DFT results

Formula, Space group, Case, experimental value, Theory, Remark, Result
In4N3As, No. 8, "Si substituting for In (SiIn) (next to 4 N), 1 in 16", -, HSE06 hybrid DFT, -, density of states within about 0.4 eV of the Fermi level 0.072 states/eV per atom
gray tin (Sn), -, "substitutional Pt atom (PtSn), 1 in 32", -, r2SCAN meta-GGA, -, density of states within about 0.4 eV of the Fermi level 0.240 states/eV per atom
NiAs-type PtSn, P63/mmc, "Ir substituting for Pt, 1 in 16", -, r2SCAN meta-GGA, doubtful, density of states within about 0.4 eV of the Fermi level 0.318 states/eV per atom
Sc2Pt4AlSi3, No. 115, "neutral interstitial Sc (Sc(i)), 40-atom cell", -, optB88-vdW, -, density of states within about 0.4 eV of the Fermi level 0.527 states/eV per atom
Ag3Al5, No. 99, -, -, mTASK, -, density of states within about 0.4 eV of the Fermi level 0.268 states/eV per atom
AlB2-type NbB2, No. 191, "neutral interstitial C atom (C(i)), 24-atom cell", -, GGA-PBEsol, -, density of states within about 0.4 eV of the Fermi level 0.292 states/eV per atom
La3TiPd12, No. 123, "neutral Pd vacancy (VPd) (site 1 of 5), 32-atom cell", -, r2SCAN+SOC, -, density of states within about 0.4 eV of the Fermi level 0.268 states/eV per atom
BaCa3Pd, No. 221, "Cd substituting for Pd (CdPd), 1 in 8", -, AM05, -, density of states within about 0.4 eV of the Fermi level 0.931 states/eV per atom
La4GeAsS2, P2/m, -, -, DFT-LDA, -, density of states within about 0.4 eV of the Fermi level 0.284 states/eV per atom
Mg6FeO8, Fm-3m, "N substituting for O (5-fold site), 1 in 16", -, HSE06 hybrid DFT, -, density of states within about 0.4 eV of the Fermi level 0.000 states/eV per atom; net spin moment of the cell 5 μB; largest spin moment on one atom 2.518 μB
Ga3NAsSb, Cm, -, -, r2SCAN meta-GGA, -, density of states within about 0.4 eV of the Fermi level 0.097 states/eV per atom
NaPdTl2F6, I4/mmm, -, -, r2SCAN meta-GGA, -, density of states within about 0.4 eV of the Fermi level 0.285 states/eV per atom
Ge3Bi2S6, No. 8, "As substituting for S (AsS) (site 3 of 6), 1 in 18", -, HSEsol, -, density of states within about 0.4 eV of the Fermi level 0.127 states/eV per atom
BaAuGa, No. 198, -, -, HSEsol, -, density of states within about 0.4 eV of the Fermi level 0.304 states/eV per atom
MnGaGe, No. 129, "Cu substituting for Ga (CuGa), 1 in 8", -, DFT-LDA, -, density of states within about 0.4 eV of the Fermi level 0.493 states/eV per atom; spin polarisation near the Fermi level -10.10 %; net spin moment of the cell 16.01 μB; largest spin moment on one atom 2.239 μB
NiCuZnAl, No. 99, "Sn substituting for Al (SnAl), 1 in 8", -, WC, -, density of states within about 0.4 eV of the Fermi level 0.348 states/eV per atom
Pd5SnP, No. 123, "Ge substituting for Sn (GeSn), 1 in 4", -, optB88-vdW, -, density of states within about 0.4 eV of the Fermi level 0.410 states/eV per atom
Ta2Mo4RuIr, Pmmm, -, -, GGA-PBEsol, -, density of states within about 0.4 eV of the Fermi level 1.003 states/eV per atom; shear modulus (Hill average) 115.2 GPa; Young's modulus (Hill average) 304.2 GPa; highest zone-centre vibration of the computed cell 279.6 cm⁻¹; Poisson's ratio (Hill average) 0.320; longitudinal speed of sound in a polycrystal 5.605 km/s
Ba8RhPtAg2, P2/m, "neutral Rh-on-Ag antisite, 24-atom cell", -, GGA-PBEsol, -, density of states within about 0.4 eV of the Fermi level 0.623 states/eV per atom
h-W2N3, -, -, -, HSE06+D3(BJ), -, density of states within about 0.4 eV of the Fermi level 0.267 states/eV per atom
Pd12Au3Sb, No. 123, "neutral Sb-on-Pd antisite defect (SbPd) (site 1 of 5), 32-atom cell", -, r2SCAN meta-GGA, -, density of states within about 0.4 eV of the Fermi level 0.797 states/eV per atom
Mn3ZnC, No. 221, -, "ordered moment 1.6 μB (cubic, for Mn, ferromagnetic cubic phase, between 233 K and 380 K)", r2SCAN meta-GGA, -, density of states within about 0.4 eV of the Fermi level 0.400 states/eV per atom; spin polarisation near the Fermi level -10.71 %; largest spin moment on one atom 3.208 μB
Y4AlS3, Cmmm, "In substituting for Al, 1 in 4", -, r2SCAN+SOC, -, density of states within about 0.4 eV of the Fermi level 0.346 states/eV per atom
TaNbRu4Rh2, No. 25, "Au substituting for Ru (AuRu) (site 4 of 4), 1 in 16", -, GGA-PBEsol, -, density of states within about 0.4 eV of the Fermi level 0.866 states/eV per atom
MnAu7, No. 12, "Ni substituting for Mn (NiMn), 1 in 4", -, GGA-PBEsol, -, density of states within about 0.4 eV of the Fermi level 0.395 states/eV per atom; spin polarisation near the Fermi level -2.63 %; net spin moment of the cell 12.32 μB; largest spin moment on one atom 4.094 μB
MoSi3C4, No. 25, "neutral Si vacancy (VSi) (site 2 of 2), 32-atom cell", -, GGA-PBEsol, -, density of states within about 0.4 eV of the Fermi level 0.379 states/eV per atom
Ca2BiAs, No. 123, "neutral Bi vacancy (VBi), 32-atom cell", -, r2SCAN+rVV10, -, density of states within about 0.4 eV of the Fermi level 0.409 states/eV per atom
CuGePS, No. 160, -, -, GGA-PBEsol, -, density of states within about 0.4 eV of the Fermi level 0.128 states/eV per atom
ZrIrP, No. 62, -, -, r2SCAN meta-GGA, -, density of states within about 0.4 eV of the Fermi level 0.222 states/eV per atom
Hf2TaS5Te, No. 156, "neutral Hf-on-Ta antisite defect (HfTa), 36-atom cell", -, rVV10, doubtful, density of states within about 0.4 eV of the Fermi level 0.346 states/eV per atom
Be12Mo, No. 139, "neutral Be-on-Mo antisite defect (BeMo), 52-atom cell", -, GGA-PBEsol, -, density of states within about 0.4 eV of the Fermi level 0.159 states/eV per atom
Hf2InN, No. 160, "neutral Hf vacancy (VHf) (site 2 of 2), 28-atom cell", -, r2SCAN meta-GGA, -, density of states within about 0.4 eV of the Fermi level 0.341 states/eV per atom